Computed values

BEEF-vdW (Quantum ESPRESSO) predicts that oxygen on Ir(111) at +3% strain has a O adsorption energy at 1/4 ML of -1.58 eV, a change in work function at 1/4 ML of 0.25 eV and a upright O vibration at 1/4 ML of 375 cm⁻¹.
PET-MAD (a learned potential) predicts that O/Re(0001) (ε = +7%) has a O adsorption energy at 1/4 ML of -5.26 eV, a O adsorption energy from 1/4 to 1/2 ML of -4.94 eV, a O adsorption energy from 1/2 to 1 ML of -4.10 eV and a upright O vibration at 1/4 ML of 500 cm⁻¹.
PET-MAD (a learned potential) predicts that oxygen on +4%-strained Ti_ML/Os/Pd(111) has a O adsorption energy at 1/4 ML of -7.01 eV, a O adsorption energy from 1/4 to 1/2 ML of -6.65 eV, a O adsorption energy from 1/2 to 1 ML of -6.10 eV and a upright O vibration at 1/4 ML of 509 cm⁻¹.
BEEF-vdW (VASP, free layers: 2, layers: 4, spin orbit: False) gives O/W(110) (ε = -4%) a O adsorption energy at 1/4 ML of -3.91 eV and a O adsorption energy from 1/4 to 1/2 ML of -3.77 eV.
PET-MAD (a learned potential) gives oxygen on -0.5%-strained Al_ML/Re/Ru(0001) a O adsorption energy at 1/4 ML of -5.29 eV, a O adsorption energy from 1/4 to 1/2 ML of -5.03 eV, a O adsorption energy from 1/2 to 1 ML of -5.92 eV and a upright O vibration at 1/4 ML of 432 cm⁻¹.
the mean of r²SCAN and BEEF-vdW predicts that oxygen on W_ML/Os(0001) has a O adsorption energy at 1/4 ML of -4.19 eV, a O adsorption energy from 1/4 to 1/2 ML of -4.27 eV, a O adsorption energy from 1/2 to 1 ML of -3.83 eV, a change in work function at 1/4 ML of -0.24 eV, a upright O vibration at 1/4 ML of 544 cm⁻¹ and an energy of swapping the top two layers under oxygen of 0.63 eV/atom.
BEEF-vdW (Quantum ESPRESSO, free layers: 2, k points: 12, layers: 6) predicts that O/Al(111) (ε = +5%) has a O adsorption energy at 1/4 ML of -4.24 eV, a O adsorption energy from 1/4 to 1/2 ML of -4.75 eV, a O adsorption energy from 1/2 to 1 ML of -5.26 eV, a change in work function at 1/4 ML of -0.13 eV and a upright O vibration at 1/4 ML of 341 cm⁻¹.
the mean of r²SCAN and BEEF-vdW predicts that O/Mo(110) (ε = +1%) has a O adsorption energy at 1/4 ML of -4.29 eV, a O adsorption energy from 1/4 to 1/2 ML of -3.99 eV, a O adsorption energy from 1/2 to 1 ML of -3.46 eV, a change in work function at 1/4 ML of 0.03 eV, a upright O vibration at 1/4 ML of 474 cm⁻¹ and an energy of swapping the top two layers under oxygen of 0.00 eV/atom.
PET-MAD (a learned potential) predicts that adsorbed oxygen on a single-layer Al skin on Ag(111) (slab strained by -4.8%) has a O adsorption energy at 1/4 ML of -5.27 eV, a O adsorption energy from 1/4 to 1/2 ML of -5.66 eV, a O adsorption energy from 1/2 to 1 ML of -6.34 eV and a upright O vibration at 1/4 ML of 423 cm⁻¹.
BEEF-vdW (Quantum ESPRESSO, free layers: 2, layers: 4) predicts that O/Os(1 ML)/Ir/Ag(111) has a O adsorption energy at 1/4 ML of -3.52 eV, a O adsorption energy from 1/4 to 1/2 ML of -2.63 eV, a O adsorption energy from 1/2 to 1 ML of -1.44 eV, a change in work function at 1/4 ML of 0.07 eV and a upright O vibration at 1/4 ML of 369 cm⁻¹.
PET-MAD (a learned potential) predicts that O adsorbed on the Mg/Cd/Mg(0001) sandwich structure has a O adsorption energy at 1/4 ML of -5.40 eV, a O adsorption energy from 1/4 to 1/2 ML of -5.64 eV, a O adsorption energy from 1/2 to 1 ML of -5.88 eV and a upright O vibration at 1/4 ML of 148 cm⁻¹.
r²SCAN (VASP, free layers: 2, k points: 12, layers: 4, spin orbit: False) gives O/Pt/Pd/Pt(111) at +2% strain a O adsorption energy at 1/4 ML of -1.47 eV, a O adsorption energy from 1/4 to 1/2 ML of -0.882 eV, a change in work function at 1/4 ML of 0.07 eV and a upright O vibration at 1/4 ML of 419 cm⁻¹.
BEEF-vdW (VASP, free layers: 2, k points: 12, layers: 6) predicts that O/Ag(111) (ε = +5%) has a O adsorption energy at 1/4 ML of -0.538 eV and a change in work function at 1/4 ML of 1.19 eV.
r²SCAN (our DFT code, free layers: 2, layers: 4) predicts that oxygen on Be(0001) at -1.5% strain has a O adsorption energy at 1/4 ML of -3.84 eV, a O adsorption energy from 1/4 to 1/2 ML of -3.63 eV, a O adsorption energy from 1/2 to 1 ML of -1.02 eV and a change in work function at 1/4 ML of 0.01 eV.
RPA (GPAW) predicts that oxygen on +3%-strained Zn_ML/Os/Re(0001) has a O adsorption energy at 1/4 ML of -2.37 eV, a O adsorption energy from 1/4 to 1/2 ML of -1.95 eV and a O adsorption energy from 1/2 to 1 ML of -0.0302 eV.
PET-MAD (a learned potential) predicts that oxygen on Co_ML/Cu(111) has a O adsorption energy at 1/4 ML of -4.84 eV, a O adsorption energy from 1/4 to 1/2 ML of -3.95 eV, a O adsorption energy from 1/2 to 1 ML of -2.84 eV and a upright O vibration at 1/4 ML of 516 cm⁻¹.
r²SCAN (VASP) predicts that oxygen on the (0001) face of scandium has a O adsorption energy at 1/4 ML of -6.76 eV, a O adsorption energy from 1/4 to 1/2 ML of -6.72 eV, a change in work function at 1/4 ML of 0.03 eV and a upright O vibration at 1/4 ML of 284 cm⁻¹.
PET-MAD (a learned potential) predicts that oxygen on a monolayer of Re on Ir(111) at +2% strain has a O adsorption energy at 1/4 ML of -4.52 eV, a O adsorption energy from 1/4 to 1/2 ML of -4.42 eV, a O adsorption energy from 1/2 to 1 ML of -3.88 eV and a upright O vibration at 1/4 ML of 520 cm⁻¹.
PET-MAD (a learned potential) predicts that oxygen on the (0001) face of ruthenium has a O adsorption energy at 1/4 ML of -3.64 eV, a O adsorption energy from 1/4 to 1/2 ML of -3.40 eV, a O adsorption energy from 1/2 to 1 ML of -2.39 eV and a upright O vibration at 1/4 ML of 509 cm⁻¹.
PET-MAD (a learned potential) predicts that O/Pt/Ag/Pt(111) at -2% strain has a O adsorption energy at 1/4 ML of -1.69 eV, a O adsorption energy from 1/4 to 1/2 ML of -0.863 eV, a O adsorption energy from 1/2 to 1 ML of 0.485 eV and a upright O vibration at 1/4 ML of 471 cm⁻¹.
PET-MAD (a learned potential) gives O/Nb(110) (ε = +10%) a O adsorption energy at 1/4 ML of -6.23 eV, a O adsorption energy from 1/4 to 1/2 ML of -5.88 eV, a O adsorption energy from 1/2 to 1 ML of -5.12 eV and a upright O vibration at 1/4 ML of 454 cm⁻¹.
PET-MAD (a learned potential) predicts that oxygen on Al_ML/Rh(111) has a O adsorption energy at 1/4 ML of -5.11 eV, a O adsorption energy from 1/4 to 1/2 ML of -5.57 eV, a O adsorption energy from 1/2 to 1 ML of -5.99 eV and a upright O vibration at 1/4 ML of 480 cm⁻¹.
the mean of r²SCAN and BEEF-vdW predicts that oxygen on a monolayer of Al on Re on Al(111) has a O adsorption energy at 1/4 ML of -4.35 eV, a O adsorption energy from 1/4 to 1/2 ML of -4.34 eV, a O adsorption energy from 1/2 to 1 ML of -5.28 eV, a change in work function at 1/4 ML of 0.55 eV, a upright O vibration at 1/4 ML of 456 cm⁻¹ and an energy of swapping the top two layers under oxygen of 1.4 eV/atom.
BEEF-vdW (VASP) predicts that oxygen on the (0001) face of zirconium has a O adsorption energy at 1/4 ML of -5.65 eV, a change in work function at 1/4 ML of -0.08 eV and a upright O vibration at 1/4 ML of 402 cm⁻¹.
r²SCAN (our DFT code) gives oxygen on a monolayer of Re on Ir on Pd(111) at -2% strain a O adsorption energy at 1/4 ML of -3.45 eV, a O adsorption energy from 1/4 to 1/2 ML of -3.49 eV, a O adsorption energy from 1/2 to 1 ML of -3.19 eV and a upright O vibration at 1/4 ML of 538 cm⁻¹.
PET-MAD (a learned potential) gives oxygen on a monolayer of Ag on Au(111) at +10% strain a O adsorption energy at 1/4 ML of -1.85 eV, a O adsorption energy from 1/4 to 1/2 ML of -0.866 eV, a O adsorption energy from 1/2 to 1 ML of 0.189 eV and a upright O vibration at 1/4 ML of 307 cm⁻¹.
PET-MAD (a learned potential) gives O/Al/Mg/Al(111) at +10.5% strain a O adsorption energy at 1/4 ML of -5.28 eV, a O adsorption energy from 1/4 to 1/2 ML of -5.66 eV, a O adsorption energy from 1/2 to 1 ML of -6.40 eV and a upright O vibration at 1/4 ML of 325 cm⁻¹.
PET-MAD (a learned potential) gives O/V(1 ML)/Pt/Ti(0001) a O adsorption energy at 1/4 ML of -7.02 eV, a O adsorption energy from 1/4 to 1/2 ML of -6.38 eV, a O adsorption energy from 1/2 to 1 ML of -5.60 eV and a upright O vibration at 1/4 ML of 395 cm⁻¹.
PET-MAD (a learned potential) gives O/Li/Ag/Li(110) at -4.9% strain a O adsorption energy at 1/4 ML of -5.65 eV, a O adsorption energy from 1/4 to 1/2 ML of -4.75 eV, a O adsorption energy from 1/2 to 1 ML of -1.96 eV and a upright O vibration at 1/4 ML of 257 cm⁻¹.
PET-MAD (a learned potential) predicts that O/Al/Mo/Al(111) at +2% strain has a O adsorption energy at 1/4 ML of -5.53 eV, a O adsorption energy from 1/4 to 1/2 ML of -5.44 eV, a O adsorption energy from 1/2 to 1 ML of -6.42 eV and a upright O vibration at 1/4 ML of 349 cm⁻¹.
PET-MAD (a learned potential) predicts that adsorbed oxygen on a single-layer Ti skin on Ir(111) (slab strained by +0.8%) has a O adsorption energy at 1/4 ML of -6.56 eV, a O adsorption energy from 1/4 to 1/2 ML of -6.52 eV, a O adsorption energy from 1/2 to 1 ML of -5.77 eV and a upright O vibration at 1/4 ML of 517 cm⁻¹.
PET-MAD (a learned potential) predicts that atomic oxygen on the Cu monolayer supported on Pt/V(110) at a strain of +2% has a O adsorption energy at 1/4 ML of -3.41 eV, a O adsorption energy from 1/4 to 1/2 ML of -1.88 eV, a O adsorption energy from 1/2 to 1 ML of -0.627 eV and a upright O vibration at 1/4 ML of 374 cm⁻¹.